First-principles data

crystal  case  theory  remark  result
a 2-atom Co cluster on hydroxylated monoclinic HfO2(-111), with 2.3 terminal OH and 2.3 bridging OH per nm²  lowest form found, unreacted with the surface  r2SCAN+rVV10  this method missed its lab check  E$_{b}$ = [n E$_{adatom}$/slab − E$_{cluster}$/slab − (n − 1) E$_{slab}$]/n 0.58 eV; energy required to detach a single atom from the cluster onto the bare surface as an isolated adatom 1.17 eV; E$_{bind}$ per atom, free-atom reference (positive = stable) 2.69 eV
ZnO(10$\bar{1}$0)-supported Nb_4 (clean surface, wurtzite phase)  most stable cluster geometry obtained, surface reaction not included  HSE06+D3(BJ)//r2SCAN+rVV10  the same calculation in r2SCAN+rVV10 missed its lab check; rests on an intact structure that is metastable against reacting with the surface; the flat form isn't level  E$_{b}$ = [n E$_{adatom}$/slab − E$_{cluster}$/slab − (n − 1) E$_{slab}$]/n 1.44 eV; E$_{bind}$ per atom, free-atom reference (positive = stable) 4.72 eV; E$_{frag}$ (2 + 2 atoms, fragments adsorbed) 1.79 eV
Cu_5 cluster on the clean IrO$_{2}$(110) surface  most stable cluster geometry obtained, surface reaction not included  r2SCAN+rVV10  this method missed its lab check; may include a change of the surface itself; the thin slab distorts  E$_{b}$ = [n E$_{adatom}$/slab − E$_{cluster}$/slab − (n − 1) E$_{slab}$]/n 0.50 eV; energy required to detach a single atom from the cluster onto the bare surface as an isolated adatom 0.36 eV; E$_{f}$/atom, referenced to the bulk metal 0.29 eV; E$_{bind}$ per atom, free-atom reference (positive = stable) 3.85 eV; E$_{frag}$ (3 + 2 atoms, fragments adsorbed) 0.47 eV
cluster of 2 manganese atoms on the bare (001) face of C54 TiSi$_{2}$  most stable cluster geometry obtained, surface reaction not included  r2SCAN+rVV10  this method missed its lab check; rests on an intact structure that is metastable against reacting with the surface; the thin slab distorts; the surface is metastable, as it has a lower form  E$_{b}$ = [n E$_{adatom}$/slab − E$_{cluster}$/slab − (n − 1) E$_{slab}$]/n 0.36 eV; energy required to detach a single atom from the cluster onto the bare surface as an isolated adatom 0.72 eV; E$_{bind}$ per atom, free-atom reference (positive = stable) 2.85 eV